Crystal, Functional, Remark, Length of the breaking Rh-O bond in the transition state [Å], "Magnitude of the imaginary vibrational wavenumber at the saddle point, slab kept rigid [1/cm]", net adsorbate charge at the transition state from Bader analysis [e], Zero-point vibrational energy correction to the forward reaction barrier [eV]
dissociation of adsorbed Rh(CH3C(O)CHC(CH2)O) into Rh* and CH3C(O)CHC(CH2)O* on Rh(211), rev-vdW-DF2, "the barrier may be far too high, as the path may not begin at the reactant's lowest pose", 3.00, 61, -0.72, -0.04